Cr3SiZr2 [P6_3/mmc, #194], neutral Zr vacancy (V_Zr), simulation box of 36 atoms
functional: optB86b-vdW
density of states within about 0.4 eV of the Fermi energy: 0.937 states/eV per atom